Simulation summary

Pt2NiCo21 (space group Immm); DFT (PBEsol); density of states within about 0.4 eV of the Fermi level: 1.137 states/eV per atom; spin polarisation near the Fermi level: -61.16 %; largest spin moment on one atom: 1.744 μB; energy of mixing from Co7Pt and Co7Ni in the Fm-3m structure: 0.125 meV/atom
AlB2-type ScB2 (space group P6/mmm), Pb substituting for Sc, 1 in 8; r2SCAN meta-GGA; lattice constant a: 3.137 Å; lattice constant c: 3.651 Å; mean distance from the doped site to its 12 nearest neighbours: 2.677 Å; change in volume per atom: 3.189 %
Cu4Pd4Mn (space group I4/mmm); OFR2 (remark: doubtful: it includes the strain energy of another functional's geometry); formation energy: -0.14 eV/atom
InNiZrLi (space group F-43m); optB86b-vdW; calculated widest gap near the Fermi level: 0.652 eV; calculated gap between filled and empty levels: 0.652 eV
PtTa8 (100) (space group I4/mmm), film thickness 9.6 Å; r²SCAN+SOC (remark: doubtful: it includes the strain energy of another functional's geometry); surface energy: 3.33 J/m2
BiSn3Cu2Au2 (11-20) (space group P3m1), film thickness 8.6 Å; HSE06 hybrid DFT (remark: doubtful); density of states within about 0.2 eV of the Fermi level: 0.325 states/eV per atom
ordered Hf0.2Ti0.8C (space group C2/m), neutral vacant C site (next to 2 Hf and 4 Ti), 30-atom supercell; EV93; density of states within about 0.4 eV of the Fermi level: 0.193 states/eV per atom
CdAs2 (space group I4_122), Bi substituting for As, 1 out of 16; r2SCAN meta-GGA; lattice constant a: 8.106 Å; lattice constant c: 4.741 Å; mean distance from the doped site to its 4 nearest neighbours: 2.835 Å; change in volume per atom: 1.972 %
Ga2Mg3GeO8 (space group Cm); HSE06 hybrid DFT; calculated widest gap near the Fermi level: 4.023 eV; calculated gap between filled and empty levels: 4.023 eV
ZnRh3 (space group I4/mmm), neutral O interstitial defect, 32-atom supercell, Zn-rich conditions; MACE-MPA-0 (machine-learned potential); formation energy: 1.78 eV
Ni3PdN (space group Cm); r2SCAN meta-GGA (remark: doubtful: the average over energy may be far from the value at the Fermi level itself, and can even change the other way); density of states within about 0.4 eV of the Fermi level: 0.916 states/eV per atom
RuCs2Cl6 (110) (space group Fm-3m), film thickness 3.6 Å; HSE06 hybrid DFT; net magnetic moment: 0.22 μB/atom
Cu3AuPd2 (110) (space group P4/mmm), film thickness 8.6 Å; HSE06 hybrid DFT (remark: doubtful); work function: 4.86 eV
MgAlGaGeN4 (space group Ima2); PET-OMAD-S (machine-learned potential); formation energy: -0.75 eV/atom
Sn4Sr3Sb (space group I4/mcm), neutral vacant Sr site (11-fold site), 32-atom supercell; HSEsol; density of states within about 0.4 eV of the Fermi level: 0.338 states/eV per atom
BaZnIn (space group C2/m); HSE06 hybrid DFT; calculated band gap: 0.00 eV
Sc2PAs (space group R-3m), Sb substituting for P, 1 in 13; optPBE-vdW (remark: doubtful: it includes the strain energy of another functional's geometry); substitution energy: 1.61 eV
BaVS3 (space group Cmc21), (110) surface, 11.5 Å film; MACE-MPA-0 (machine-learned potential) (remark: doubtful); surface energy: 0.27 J/m2
ordered HgS0.5Se0.5 (110) (space group I-42d), film thickness 12.7 Å; r2SCAN meta-GGA; calculated smallest direct gap: 0.604 eV
InCu2Ba (10-10) (space group P6_3/mmc), film thickness 3.9 Å; TASK (remark: doubtful); density of states within about 0.2 eV of the Fermi level: 0.556 states/eV per atom
AlB5N6 (space group C2), Ge substituting for B (site 2 of 3), 1 out of 20; SOGGA (remark: doubtful: it includes the strain energy of another functional's geometry); substitution energy: 5.44 eV
Ni4SrO8 (space group R-3m), Pd substituting for Ni (site 1 of 2), 1 out of 8; r²SCAN+rVV10; calculated gap between filled and empty levels: 0.000 eV
Hf3N4 (11-20) (space group R-3m), film thickness 8.5 Å; mTASK; calculated band gap: 2.15 eV; vs experimental value: bulk Hf3N4 (cubic Th3P4 type, I-43d): band gap 1.8 eV (nearly direct; spectroscopy combined with theory, soft X-ray spectroscopy)
Ga5Rh2 (space group P-1), neutral vacant Rh site, 28-atom supercell, Ga-rich conditions; HSE06 hybrid DFT (remark: doubtful: it includes the strain energy of another functional's geometry); formation energy: 0.54 eV
NbTaY6O14 (space group C2/m), neutral Nb self-interstitial, 44-atom supercell; DD-PBE0; calculated gap between filled and empty levels: 2.521 eV; net spin moment of the cell: 1 μB; largest spin moment on one atom: 0.496 μB
SrBiO3, (11-20) film, about 12 Å thick (on the ordered crystal's own axes), with Se for the outermost O; HSE06 hybrid DFT; calculated band gap: 1.57 eV
Co3FeSc2 (space group P6_3/mmc); r2SCAN meta-GGA; density of states within about 0.4 eV of the Fermi level: 0.792 states/eV per atom; spin polarisation near the Fermi level: -45.06 %; largest spin moment on one atom: 2.745 μB
Bi3Sb2Te2 (space group C2/m), (100) surface, 21.6 Å film; r2SCAN meta-GGA; mean distance to the nearest neighbour: 2.989 Å; distance between the film's outermost nuclei: 20.14 Å; shortest distance between two atoms: 2.901 Å
GaCa3O (space group Pm-3m); r2SCAN meta-GGA; density of states within about 0.4 eV of the Fermi level: 0.517 states/eV per atom
Ga3Al2N5 (space group Imm2), Pb substituting for Ga (site 1 of 2), 1 in 15; r2SCAN meta-GGA; net spin moment of the cell: 1 μB; largest spin moment on one atom: 0.191 μB
Ni5Pt2Fe3 (110) (space group P4/mmm), film thickness 5.5 Å; r2SCAN meta-GGA; surface energy: 2.26 J/m2
UNI (space group P4/nmm); DFT (PBEsol); density: 9.097 g/cm³; mean distance to the nearest neighbour: 2.595 Å; mean distance from I to its 13 nearest neighbours: 3.635 Å